Computed values

| compound | case | theory | mean normal membrane stress (tension positive) [N/m] |
|---|---|---|---|
| As | two-dimensional structure, biaxial strain ε∥ = -2% | PBE+D3 | -1.581 |
| Hf4Se3S5 | sheet, -2.4% biaxial strain in its plane | DFT (PBEsol) | -2.529 |